First-principles data

Compound  Symmetry  Case  Functional  Electron work function [eV]
Ca2Pd3  Cmce  (011) surface  r²SCAN  3.10